{"formula": "BSeF", "sg": "P3m1, trigonal", "case": "at 300 K", "xc": "r²SCAN+rVV10", "3rd-order/2nd-order force ratio in percent for thermal displacements with classical statistics": 15, "percentage of the inverse lifetime of heat-carrying phonons due to four-phonon collisions": 28, "coherence contribution to lattice thermal conductivity in percent": 0.00}
{"formula": "Pb₄NaCs₃", "sg": "Cmcm, orthorhombic", "case": "at 300 K", "xc": "r2SCAN", "3rd-order/2nd-order force ratio in percent for thermal displacements with classical statistics": 26, "percentage of the inverse lifetime of heat-carrying phonons due to four-phonon collisions": 15, "coherence contribution to lattice thermal conductivity in percent": 26}
{"formula": "VMg₂O₃", "sg": "P3̄m1, trigonal", "case": "at 600 K", "xc": "r²SCAN+U", "3rd-order/2nd-order force ratio in percent for thermal displacements with classical statistics": 20, "percentage of the inverse lifetime of heat-carrying phonons due to four-phonon collisions": 15, "coherence contribution to lattice thermal conductivity in percent": 3}
{"formula": "IO₂F", "sg": "P2₁2₁2₁, orthorhombic", "case": "at 300 K", "xc": "r²SCAN+rVV10", "3rd-order/2nd-order force ratio in percent for thermal displacements with classical statistics": 15, "percentage of the inverse lifetime of heat-carrying phonons due to four-phonon collisions": 9, "coherence contribution to lattice thermal conductivity in percent": 10}
{"formula": "BaCoP2O7", "sg": "P-1", "case": "at 300 K", "xc": "r²SCAN+U", "3rd-order/2nd-order force ratio in percent for thermal displacements with classical statistics": 13, "percentage of the inverse lifetime of heat-carrying phonons due to four-phonon collisions": 16, "coherence contribution to lattice thermal conductivity in percent": 13}
{"formula": "AlBiCa₂O₆", "sg": "P2₁/c, monoclinic", "case": "at 600 K", "xc": "r2SCAN", "3rd-order/2nd-order force ratio in percent for thermal displacements with classical statistics": 22, "percentage of the inverse lifetime of heat-carrying phonons due to four-phonon collisions": 14, "coherence contribution to lattice thermal conductivity in percent": 29}
{"formula": "Cr₂NiO₄", "sg": "Ima2, orthorhombic", "case": "at 300 K", "xc": "r²SCAN+U", "3rd-order/2nd-order force ratio in percent for thermal displacements with classical statistics": 16, "percentage of the inverse lifetime of heat-carrying phonons due to four-phonon collisions": 3, "coherence contribution to lattice thermal conductivity in percent": 2}
{"formula": "α-Ge₃N₄", "case": "at 300 K", "xc": "r2SCAN", "3rd-order/2nd-order force ratio in percent for thermal displacements with classical statistics": 13, "percentage of the inverse lifetime of heat-carrying phonons due to four-phonon collisions": 3, "coherence contribution to lattice thermal conductivity in percent": 1}
{"formula": "KBiGeS4", "sg": "P21/c", "case": "at 300 K", "xc": "r²SCAN+rVV10", "3rd-order/2nd-order force ratio in percent for thermal displacements with classical statistics": 19, "percentage of the inverse lifetime of heat-carrying phonons due to four-phonon collisions": 15, "coherence contribution to lattice thermal conductivity in percent": 41}
{"formula": "Sn₂Be₂As₃P", "sg": "C2, monoclinic", "case": "at 300 K", "xc": "r2SCAN", "3rd-order/2nd-order force ratio in percent for thermal displacements with classical statistics": 16, "percentage of the inverse lifetime of heat-carrying phonons due to four-phonon collisions": 6, "coherence contribution to lattice thermal conductivity in percent": 0.00}
{"formula": "LaSe₂", "sg": "P2₁/c, monoclinic", "case": "at 300 K", "xc": "r²SCAN+rVV10", "3rd-order/2nd-order force ratio in percent for thermal displacements with classical statistics": 16, "percentage of the inverse lifetime of heat-carrying phonons due to four-phonon collisions": 7, "coherence contribution to lattice thermal conductivity in percent": 6}
{"formula": "LaAlIrO6", "sg": "P-31c", "case": "at 300 K", "xc": "r2SCAN", "3rd-order/2nd-order force ratio in percent for thermal displacements with classical statistics": 14, "percentage of the inverse lifetime of heat-carrying phonons due to four-phonon collisions": 5, "coherence contribution to lattice thermal conductivity in percent": 6}